Simulation summary

amorphous InGaZnO4, Zn atom (bonded to 4 O at 1.87 to 2.14 Å), defect-free, quenched sample 3 by r2SCAN with semicore states (remark: such values missed their lab check; a learned potential made the glass) → quadrupole coupling C_Q of ⁶⁷Zn -25.5 MHz
amorphous InGaZnO_x (In/Ga/Zn molar ratio 3/1/1), O atom (bonded to 3 In; to 4 In without the defect; 2.96 Å from the defect) at an O vacancy (charge 0; the missing O was bonded to 1 In and 3 Zn; nearest metals In at 1.2 Å, Zn at 2.0 Å, Zn at 2.4 Å, Zn at 2.8 Å and Zn at 3.3 Å) by LAK on r2SCAN geometries (remark: such values missed their lab check; a learned potential made the glass) → quadrupole coupling C_Q of ¹⁷O -2.88 MHz
gas-phase electron–GeOCl2 collision process yielding the GeCl2⁺ fragment ion, a neutral O atom and 2 free electrons by r2SCAN-D4//ωB97X-D3(BJ) (remark: not checked against measurements) → thermochemical threshold energy at 0 K 13.43 eV
slab of GaN(10-10) with one OH adsorbed at each top-layer Ga site and one H at each top-layer N site, etch step *Ga + *OH + HF(g) + HF(g) → *Ga-F + HF(g) + H2O(g) (HF turning OH into H2O, with a second HF as the proton's relay), 0.99 nm² cell by r2SCAN+rVV10 (remark: the saddle covers only a later part of the step) → Ga-F distance at the transition state (a bond that the reaction forms) 2.68 Å, F-H distance at the transition state (a bond that the reaction forms) 1.17 Å, O-H distance at the transition state (a bond that the reaction forms) 1.04 Å, F-H distance at the transition state (a bond that the reaction breaks, shorter of two) 1.10 Å, F-H distance at the transition state (a bond that the reaction breaks, longer of two) 1.40 Å, O-Ga distance at the transition state (a bond that the reaction breaks) 1.94 Å
the aqueous reaction HF + In(OH)2(OIn(OH)2(H2O))(H2O) → InF(OH)2(H2O) + In(OH)3(H2O), undissociated molecules at 1 mol/L in pure water, no explicit solvent by LC-ωPBE-D3(BJ)/SMD//B3LYP-D4 (remark: checked against only a few measurements; the continuum hydrates HF too weakly) → Gibbs energy of reaction at 25 °C -12.0 kJ/mol
bare platinum(111) versus amorphous HfO2, OH coverage 6.7 nm⁻², initial uptake of tetrakis(dimethylamido)hafnium after the inhibitor acetylacetone (enol) (100 Pa; a full layer wherever it stays), precursor at 10 Pa by transition-state theory on rev-vdW-DF2//r2SCAN+rVV10 (no better than guessing on published processes) (remark: this method missed its lab check on sticking probabilities; first steps on ideal surfaces, not a film's selectivity; one patch of a glass that a learned potential made; the limits are for a further step that takes 1 s or no time; this approach missed its lab check on selectivity; uptake on HfO2 may be too low) → lower limit of log10 of the uptake rate on Pt(111) over that on HfO2 (150 °C) 14.4, lower limit of log10 of the uptake rate on Pt(111) over that on HfO2 (250 °C) 11.8, upper limit of log10 of the uptake rate on Pt(111) over that on HfO2 (150 °C) 20.6, upper limit of log10 of the uptake rate on Pt(111) over that on HfO2 (250 °C) 19.5
reactant-side complex (gas-phase oxidative addition, Pt(CH3)2 + CH3CH2I → Pt(C2H5)(CH3)2I), singlet by PW6B95-D3(BJ)//ωB97X-D3(BJ) (remark: not checked against measurements) → enthalpy at 298 K relative to the separated reactants -65.9 kJ/mol
uncovered W(100) substrate, one impact of a neutral 15 eV He atom, incident along the normal, on a line that passes 1.36 Å from W at the top and 1.23 Å from W 1.5 Å below the top, slab at 0 K, depths below the host's highest atom, negative above it by r2SCAN molecular dynamics (remark: one trajectory, not a mean) → distance from the projectile to its nearest atom (at 16.3 fs) 1.32 Å, distance from the projectile to its nearest atom (at 17.7 fs) 1.22 Å, distance from the projectile to its nearest atom (at 27.6 fs) 1.42 Å, distance from the projectile to its nearest atom (at 36.8 fs) 1.83 Å, distance from the projectile to its nearest atom (at 42.1 fs) 2.23 Å, distance from the projectile to its nearest atom (at 49.8 fs) 3.73 Å